Relaxed structures from a DFT study of these cases, among others:
- a bilayer of GaSe-type GaInS2 (S-In-Ga-S from the bottom) on GaSe in AbbA BaaB stacking; sites lettered from the bottom, anions in capitals, strained to a common lattice
- a bilayer of GaSe-type GaInS2 (S-In-Ga-S from the bottom) on GaSe in AbbA CbbC stacking; sites lettered from the bottom, anions in capitals, strained to a common lattice
- a bilayer of GaSe-type GaInS2 (S-In-Ga-S from the bottom) on GaSe midway between AbbA BaaB and AbbA CbbC stacking; sites lettered from the bottom, anions in capitals, strained to a common lattice
- a bilayer of GaSe-type GaInS2 (S-In-Ga-S from the bottom) on GaSe in AbbA AccA stacking; sites lettered from the bottom, anions in capitals, strained to a common lattice
- a bilayer of GaSe-type GaInS2 (S-In-Ga-S from the bottom) on GaSe sliding from AbbA BaaB to AbbA CbbC stacking; sites lettered from the bottom, anions in capitals, strained to a common lattice
- a bilayer of GaSe-type GaInS2 (S-In-Ga-S from the bottom) on GaSe with its upper layer shifted 1/6 of the cell's long diagonal from AbbA AccA stacking; sites lettered from the bottom, anions in capitals, strained to a common lattice
- a bilayer of GaSe-type GaInS2 (S-In-Ga-S from the bottom) on GaSe with its upper layer shifted 5/12 of the cell's long diagonal from AbbA AccA stacking; sites lettered from the bottom, anions in capitals, strained to a common lattice
- a bilayer of GaSe-type GaInS2 (S-In-Ga-S from the bottom) on GaSe with its upper layer shifted 7/12 of the cell's long diagonal from AbbA AccA stacking; sites lettered from the bottom, anions in capitals, strained to a common lattice

They can include metastable forms, forms that only their symmetry keeps from distorting, and reference structures, such as a clean host or a free molecule. Many lattices were held, and may come from another functional.

A free-standing sheet (3 Ga, 1 In, 2 S and 2 Se atoms), relaxed in r2SCAN+rVV10:
8
Lattice="3.2308 -1.8653 0 3.2308 1.8653 0 0 0 27" pbc="T T F"
Se 0 0 6.75
Ga 2.154 0 7.922
Ga 2.154 0 10.354
Se 0 0 11.526
S 0 0 15.363
In 4.308 0 16.616
Ga 4.308 0 19.236
S 0 0 20.249

A free-standing sheet (3 Ga, 1 In, 2 S and 2 Se atoms), relaxed in r2SCAN+rVV10 with the layers' lateral shift held:
8
Lattice="3.2308 -1.8653 0 3.2308 1.8653 0 0 0 27" pbc="T T F"
Se 0.01 0 6.891
Ga 2.164 0 8.063
Ga 2.146 0 10.494
Se 6.449 0 11.666
S 1.097 0 15.223
In 5.401 0 16.476
Ga 5.366 0 19.096
S 1.059 0 20.109

A free-standing sheet (3 Ga, 1 In, 2 S and 2 Se atoms), relaxed in r2SCAN+rVV10:
8
Lattice="3.2308 -1.8653 0 3.2308 1.8653 0 0 0 27" pbc="T T F"
Se 0 0 7.064
Ga 2.154 0 8.236
Ga 2.154 0 10.667
Se 0 0 11.839
S 2.154 0 15.05
In 0 0 16.302
Ga 0 0 18.923
S 2.154 0 19.935

A free-standing sheet (3 Ga, 1 In, 2 S and 2 Se atoms), relaxed in r2SCAN+rVV10 with the layers' lateral shift held:
8
Lattice="3.2308 -1.8653 0 3.2308 1.8653 0 0 0 27" pbc="T T F"
Se 6.457 0 7.037
Ga 2.149 0 8.209
Ga 2.158 0 10.64
Se 0.005 0 11.812
S 2.685 0 15.077
In 0.532 0 16.33
Ga 0.545 0 18.95
S 2.699 0 19.963

A free-standing sheet (3 Ga, 1 In, 2 S and 2 Se atoms), relaxed in r2SCAN+rVV10 with the layers' lateral shift held:
8
Lattice="3.2308 -1.8653 0 3.2308 1.8653 0 0 0 27" pbc="T T F"
Se 6.46 0 7.015
Ga 2.152 0 8.187
Ga 2.156 0 10.619
Se 0.001 0 11.791
S 3.229 0 15.099
In 1.074 0 16.351
Ga 1.08 0 18.971
S 3.233 0 19.984

A free-standing sheet (3 Ga, 1 In, 2 S and 2 Se atoms), relaxed in r2SCAN+rVV10 with the layers' lateral shift held:
8
Lattice="3.2308 -1.8653 0 3.2308 1.8653 0 0 0 27" pbc="T T F"
Se 0.003 0 7.04
Ga 2.156 0 8.212
Ga 2.153 0 10.644
Se 6.457 0 11.815
S 3.774 0 15.074
In 1.618 0 16.326
Ga 1.612 0 18.946
S 3.765 0 19.959

A free-standing sheet (3 Ga, 1 In, 2 S and 2 Se atoms), relaxed in r2SCAN+rVV10:
8
Lattice="3.2308 -1.8653 0 3.2308 1.8653 0 0 0 27" pbc="T T F"
Se 0 0 7.076
Ga 2.154 0 8.248
Ga 2.154 0 10.679
Se 0 0 11.85
S 4.308 0 15.039
In 2.154 0 16.291
Ga 2.154 0 18.911
S 4.308 0 19.924

A free-standing sheet (3 Ga, 1 In, 2 S and 2 Se atoms), relaxed in r2SCAN+rVV10 with the layers' lateral shift held:
8
Lattice="3.2308 -1.8653 0 3.2308 1.8653 0 0 0 27" pbc="T T F"
Se 6.453 0 6.888
Ga 2.145 0 8.06
Ga 2.16 0 10.491
Se 0.011 0 11.663
S 5.371 0 15.226
In 3.221 0 16.479
Ga 3.242 0 19.099
S 5.396 0 20.112

A free-standing sheet (3 Ga, 1 In, 2 S and 2 Se atoms), relaxed in rev-vdW-DF2:
8
Lattice="3.2551 -1.8793 0 3.2551 1.8793 0 0 0 27" pbc="T T F"
Se 0 0 6.744
Ga 2.17 0 7.938
Ga 2.17 0 10.387
Se 0 0 11.583
S 0 0 15.324
In 4.34 0 16.592
Ga 4.34 0 19.227
S 0 0 20.256

A free-standing sheet (3 Ga, 1 In, 2 S and 2 Se atoms), relaxed in rev-vdW-DF2 with the layers' lateral shift held:
8
Lattice="3.2551 -1.8793 0 3.2551 1.8793 0 0 0 27" pbc="T T F"
Se 0.013 0 6.874
Ga 2.182 0 8.067
Ga 2.16 0 10.517
Se 6.496 0 11.712
S 1.102 0 15.194
In 5.439 0 16.462
Ga 5.41 0 19.098
S 1.07 0 20.126

A free-standing sheet (3 Ga, 1 In, 2 S and 2 Se atoms), relaxed in rev-vdW-DF2:
8
Lattice="3.2551 -1.8793 0 3.2551 1.8793 0 0 0 27" pbc="T T F"
Se 0 0 7.047
Ga 2.17 0 8.241
Ga 2.17 0 10.691
Se 0 0 11.885
S 2.17 0 15.021
In 0 0 16.289
Ga 0 0 18.924
S 2.17 0 19.953

A free-standing sheet (3 Ga, 1 In, 2 S and 2 Se atoms), relaxed in rev-vdW-DF2 with the layers' lateral shift held:
8
Lattice="3.2551 -1.8793 0 3.2551 1.8793 0 0 0 27" pbc="T T F"
Se 6.504 0 7.023
Ga 2.164 0 8.216
Ga 2.176 0 10.666
Se 0.006 0 11.86
S 2.704 0 15.046
In 0.534 0 16.313
Ga 0.551 0 18.949
S 2.721 0 19.978

A free-standing sheet (3 Ga, 1 In, 2 S and 2 Se atoms), relaxed in rev-vdW-DF2 with the layers' lateral shift held:
8
Lattice="3.2551 -1.8793 0 3.2551 1.8793 0 0 0 27" pbc="T T F"
Se 6.508 0 7.006
Ga 2.168 0 8.2
Ga 2.173 0 10.65
Se 0.001 0 11.844
S 3.253 0 15.062
In 1.081 0 16.33
Ga 1.088 0 18.966
S 3.258 0 19.994

A free-standing sheet (3 Ga, 1 In, 2 S and 2 Se atoms), relaxed in rev-vdW-DF2 with the layers' lateral shift held:
8
Lattice="3.2551 -1.8793 0 3.2551 1.8793 0 0 0 27" pbc="T T F"
Se 0.005 0 7.038
Ga 2.175 0 8.231
Ga 2.167 0 10.681
Se 6.503 0 11.875
S 3.805 0 15.031
In 1.631 0 16.298
Ga 1.622 0 18.934
S 3.792 0 19.962

A free-standing sheet (3 Ga, 1 In, 2 S and 2 Se atoms), relaxed in rev-vdW-DF2:
8
Lattice="3.2551 -1.8793 0 3.2551 1.8793 0 0 0 27" pbc="T T F"
Se 0 0 7.079
Ga 2.17 0 8.272
Ga 2.17 0 10.722
Se 0 0 11.915
S 4.34 0 14.99
In 2.17 0 16.257
Ga 2.17 0 18.893
S 4.34 0 19.922

A free-standing sheet (3 Ga, 1 In, 2 S and 2 Se atoms), relaxed in rev-vdW-DF2 with the layers' lateral shift held:
8
Lattice="3.2551 -1.8793 0 3.2551 1.8793 0 0 0 27" pbc="T T F"
Se 6.499 0 6.876
Ga 2.159 0 8.069
Ga 2.179 0 10.519
Se 0.014 0 11.714
S 5.409 0 15.192
In 3.243 0 16.46
Ga 3.269 0 19.096
S 5.439 0 20.124

A free-standing sheet (3 Ga, 1 In, 2 S and 2 Se atoms), relaxed in optB86b-vdW:
8
Lattice="3.2465 -1.8744 0 3.2465 1.8744 0 0 0 27" pbc="T T F"
Se 0 0 6.745
Ga 2.164 0 7.942
Ga 2.164 0 10.387
Se 0 0 11.585
S 0 0 15.32
In 4.329 0 16.593
Ga 4.329 0 19.223
S 0 0 20.255

A free-standing sheet (3 Ga, 1 In, 2 S and 2 Se atoms), relaxed in optB86b-vdW with the layers' lateral shift held:
8
Lattice="3.2465 -1.8744 0 3.2465 1.8744 0 0 0 27" pbc="T T F"
Se 0.013 0 6.879
Ga 2.177 0 8.075
Ga 2.153 0 10.521
Se 6.478 0 11.718
S 1.101 0 15.187
In 5.426 0 16.459
Ga 5.394 0 19.09
S 1.065 0 20.121

A free-standing sheet (3 Ga, 1 In, 2 S and 2 Se atoms), relaxed in optB86b-vdW:
8
Lattice="3.2465 -1.8744 0 3.2465 1.8744 0 0 0 27" pbc="T T F"
Se 0 0 7.045
Ga 2.164 0 8.242
Ga 2.164 0 10.687
Se 0 0 11.884
S 2.164 0 15.021
In 0 0 16.293
Ga 0 0 18.923
S 2.164 0 19.955

A free-standing sheet (3 Ga, 1 In, 2 S and 2 Se atoms), relaxed in optB86b-vdW with the layers' lateral shift held:
8
Lattice="3.2465 -1.8744 0 3.2465 1.8744 0 0 0 27" pbc="T T F"
Se 6.487 0 7.021
Ga 2.158 0 8.217
Ga 2.17 0 10.663
Se 0.006 0 11.86
S 2.697 0 15.045
In 0.533 0 16.317
Ga 0.55 0 18.948
S 2.714 0 19.979

A free-standing sheet (3 Ga, 1 In, 2 S and 2 Se atoms), relaxed in optB86b-vdW with the layers' lateral shift held:
8
Lattice="3.2465 -1.8744 0 3.2465 1.8744 0 0 0 27" pbc="T T F"
Se 6.491 0 7.005
Ga 2.163 0 8.201
Ga 2.167 0 10.647
Se 0.001 0 11.844
S 3.245 0 15.061
In 1.078 0 16.333
Ga 1.085 0 18.964
S 3.249 0 19.995

A free-standing sheet (3 Ga, 1 In, 2 S and 2 Se atoms), relaxed in optB86b-vdW with the layers' lateral shift held:
8
Lattice="3.2465 -1.8744 0 3.2465 1.8744 0 0 0 27" pbc="T T F"
Se 0.005 0 7.033
Ga 2.169 0 8.23
Ga 2.162 0 10.675
Se 6.487 0 11.872
S 3.795 0 15.033
In 1.627 0 16.305
Ga 1.618 0 18.935
S 3.782 0 19.967

A free-standing sheet (3 Ga, 1 In, 2 S and 2 Se atoms), relaxed in optB86b-vdW:
8
Lattice="3.2465 -1.8744 0 3.2465 1.8744 0 0 0 27" pbc="T T F"
Se 0 0 7.076
Ga 2.164 0 8.272
Ga 2.164 0 10.717
Se 0 0 11.913
S 4.329 0 14.991
In 2.164 0 16.262
Ga 2.164 0 18.894
S 4.329 0 19.925

A free-standing sheet (3 Ga, 1 In, 2 S and 2 Se atoms), relaxed in optB86b-vdW with the layers' lateral shift held:
8
Lattice="3.2465 -1.8744 0 3.2465 1.8744 0 0 0 27" pbc="T T F"
Se 6.481 0 6.877
Ga 2.153 0 8.074
Ga 2.174 0 10.519
Se 0.014 0 11.716
S 5.394 0 15.189
In 3.234 0 16.461
Ga 3.261 0 19.091
S 5.426 0 20.123

A free-standing sheet (3 Ga, 1 In, 2 S and 2 Se atoms), relaxed in LDA:
8
Lattice="3.1902 -1.8419 0 3.1902 1.8419 0 0 0 27" pbc="T T F"
Se 0 0 6.846
Ga 2.127 0 8.023
Ga 2.127 0 10.426
Se 0 0 11.606
S 0 0 15.295
In 4.254 0 16.555
Ga 4.254 0 19.138
S 0 0 20.155

A free-standing sheet (3 Ga, 1 In, 2 S and 2 Se atoms), relaxed in LDA with the layers' lateral shift held:
8
Lattice="3.1902 -1.8419 0 3.1902 1.8419 0 0 0 27" pbc="T T F"
Se 0.008 0 6.981
Ga 2.135 0 8.159
Ga 2.12 0 10.562
Se 6.371 0 11.741
S 1.075 0 15.159
In 5.327 0 16.42
Ga 5.306 0 19.003
S 1.053 0 20.019

A free-standing sheet (3 Ga, 1 In, 2 S and 2 Se atoms), relaxed in LDA:
8
Lattice="3.1902 -1.8419 0 3.1902 1.8419 0 0 0 27" pbc="T T F"
Se 0 0 7.177
Ga 2.127 0 8.355
Ga 2.127 0 10.758
Se 0 0 11.938
S 2.127 0 14.962
In 0 0 16.223
Ga 0 0 18.807
S 2.127 0 19.823

A free-standing sheet (3 Ga, 1 In, 2 S and 2 Se atoms), relaxed in LDA with the layers' lateral shift held:
8
Lattice="3.1902 -1.8419 0 3.1902 1.8419 0 0 0 27" pbc="T T F"
Se 6.375 0 7.15
Ga 2.121 0 8.328
Ga 2.132 0 10.731
Se 0.006 0 11.911
S 2.651 0 14.99
In 0.524 0 16.25
Ga 0.539 0 18.834
S 2.666 0 19.85

A free-standing sheet (3 Ga, 1 In, 2 S and 2 Se atoms), relaxed in LDA with the layers' lateral shift held:
8
Lattice="3.1902 -1.8419 0 3.1902 1.8419 0 0 0 27" pbc="T T F"
Se 6.378 0 7.128
Ga 2.125 0 8.306
Ga 2.13 0 10.709
Se 0.001 0 11.889
S 3.187 0 15.012
In 1.059 0 16.272
Ga 1.067 0 18.856
S 3.194 0 19.872

A free-standing sheet (3 Ga, 1 In, 2 S and 2 Se atoms), relaxed in LDA with the layers' lateral shift held:
8
Lattice="3.1902 -1.8419 0 3.1902 1.8419 0 0 0 27" pbc="T T F"
Se 0.003 0 7.163
Ga 2.13 0 8.341
Ga 2.125 0 10.744
Se 6.376 0 11.923
S 3.727 0 14.977
In 1.597 0 16.237
Ga 1.592 0 18.821
S 3.719 0 19.837

A free-standing sheet (3 Ga, 1 In, 2 S and 2 Se atoms), relaxed in LDA:
8
Lattice="3.1902 -1.8419 0 3.1902 1.8419 0 0 0 27" pbc="T T F"
Se 0 0 7.21
Ga 2.127 0 8.388
Ga 2.127 0 10.791
Se 0 0 11.97
S 4.254 0 14.931
In 2.127 0 16.191
Ga 2.127 0 18.774
S 4.254 0 19.79

A free-standing sheet (3 Ga, 1 In, 2 S and 2 Se atoms), relaxed in LDA with the layers' lateral shift held:
8
Lattice="3.1902 -1.8419 0 3.1902 1.8419 0 0 0 27" pbc="T T F"
Se 6.374 0 6.975
Ga 2.12 0 8.153
Ga 2.132 0 10.556
Se 0.008 0 11.736
S 5.308 0 15.165
In 3.184 0 16.426
Ga 3.198 0 19.009
S 5.325 0 20.025

A free-standing sheet (3 Ga, 1 In, 2 S and 2 Se atoms), relaxed in r2SCAN+rVV10 with the layers' lateral shift held:
8
Lattice="3.2308 -1.8653 0 3.2308 1.8653 0 0 0 27" pbc="T T F"
Se 3.229 1.854 6.963
Ga 2.152 -0.011 8.135
Ga 2.156 0.008 10.567
Se 3.232 -1.852 11.739
S 3.227 0.451 15.151
In 1.072 0.455 16.404
Ga 1.082 0.48 19.024
S 3.235 0.48 20.037
